Calculations on tantalum titanium molybdenum phosphide (Ta2TiMoP4) (P3m1) with DFT (LDA) yield a density of states within about 0.2 eV of the Fermi energy of 0.346 states/eV per atom.
With r2SCAN+D3(BJ)-ATM, we obtain for strontium tin tungsten oxide (SrSnWO6) (P312) an E_form of -2.45 eV atom⁻¹.
With DFT (PBEsol), we obtain for the Zr-Ta-Ir-Rh compound Zr6Ta3Ir2Rh (Cmmm) a density of states within about 0.4 eV of the Fermi energy of 0.898 states/eV per atom.
Calculations on Ag7Sn (Fm-3m) with HSE12s yield a cell volume per atom of 18.4 Å^3/atom.
Calculations on ScAgCd2 (Fm-3m) with HSE03 yield a cell volume per atom of 20.1 Å^3/atom.
With DFT (LDA), we obtain for TiPt2S2Se4 (P3m1) (-1.5% isotropic strain within the (0001) plane) a cell volume per atom of 18.9 Å^3/atom.
With DFT (r2SCAN), we obtain for MoN (P63/mmc) (+2.4% biaxial strain in the (10-10) plane) a density of states within about 0.2 eV of the Fermi energy of 0.376 states/eV per atom, a ΔE vs. the undeformed cell of 26.97 meV atom⁻¹ and an average in-plane normal stress (+ tensile, − compressive) of 17.34 GPa.
Calculations on the Zr-Ti-Cu compound Zr2TiCu (P4/mmm) with DFT (PBEsol) (remark: without LO-TO splitting) yield an ω_max(Γ) of 239 cm⁻¹.
With r2SCAN+D3(BJ), we obtain for ordered Hf0.5Ti0.5S2 (P-3m1) (+1.2% isotropic strain within the (0001) plane) a strain along the (0001) plane normal of -0.531 %.
Calculations on Mg2Zn3CdS2Se4 (P1) (-4.5% isotropic strain within the (100) plane) with DFT (PBEsol) yield a frequency of the lowest Γ-point optical mode (negative values denote imaginary frequencies) of 43.63 cm⁻¹.
With DFT (r2SCAN), we obtain for TaW2Si6 (C222) a density of states within about 0.2 eV of the Fermi energy of 0.229 states/eV per atom.
Calculations on MgIn2Se4 (magnesium indium selenide) (I-42m) with DFT (LDA) (remark: doubtful) yield an ε(0) of 10.6.